antipolar Pbca Hf<sub>0.5</sub>Zr<sub>0.5</sub>O<sub>2</sub> co-doped with 6.25% Al and 3.12% Ti on the cation sublattice and charge-compensated by 1.56% vacancies on the O sublattice, σ = 0, single SQS configuration, Zr<sub>15</sub>Hf<sub>14</sub>Al<sub>2</sub>TiO<sub>63</sub>; DFT (r2SCAN) (remark: not checked against measurements); shortest pseudocubic lattice parameter: 5.005 Å; b<sub>pc</sub> (a<sub>pc</sub> ≤ b<sub>pc</sub> ≤ c<sub>pc</sub>): 5.047 Å; longest edge of the pseudocubic cell: 5.217 Å
antipolar Pbca phase of HfO<sub>2</sub> with 6.25% Sn substitution on the cation sublattice, lattice-matched to the polar phase's (111) plane under -2% biaxial strain, own minimum-energy orientation, cation disorder from a single Hf<sub>30</sub>Sn<sub>2</sub>O<sub>64</sub> SQS; DFT (r2SCAN) (remark: not checked against measurements); shortest pseudocubic lattice parameter: 4.973 Å; b<sub>pc</sub> (a<sub>pc</sub> ≤ b<sub>pc</sub> ≤ c<sub>pc</sub>): 5.029 Å; longest edge of the pseudocubic cell: 5.196 Å
monoclinic HfO<sub>2</sub> (P21/c) alloyed with Y and V at 3.12% and 3.12% of the metal sites, respectively, σ = 0, single SQS configuration, Hf<sub>30</sub>YVO<sub>64</sub>; DFT (r2SCAN) (remark: not checked against measurements); shortest pseudocubic lattice parameter: 5.118 Å; b<sub>pc</sub> (a<sub>pc</sub> ≤ b<sub>pc</sub> ≤ c<sub>pc</sub>): 5.170 Å; longest edge of the pseudocubic cell: 5.317 Å
tetragonal (P42/nmc) HfO2 with Ba on 6.25% of the cation sites and Nb on 12.5% of the cation sites, stress-free, one quasi-random Hf26Nb4Ba2O64 cell; DFT-PBEsol (remark: not checked against measurements; the tetragonal cell is distorted, and is tetragonal only on average); shortest pseudocubic lattice parameter: 5.097 Å; b<sub>pc</sub> (a<sub>pc</sub> ≤ b<sub>pc</sub> ≤ c<sub>pc</sub>): 5.120 Å; longest edge of the pseudocubic cell: 5.310 Å